Computed values

- monoclinic Sb3AsS6 in P21/m, freestanding sheet, 1 monolayer: LDA calculated smallest direct gap 0.844 eV
- trigonal CsKNa2Te2 in P-3m1, (10-10) face, film thickness 9.3 Å: HSE06 calculated smallest direct gap 1.970 eV
- hexagonal BaCuSb in P63/mmc: N12-SX (remark: doubtful: the gap is so narrow that the bands may be crossed or inverted) calculated smallest direct gap 0.566 eV
- tetragonal Ca2AsH in P4/nmm: r2SCAN+D3(BJ) calculated smallest direct gap 1.862 eV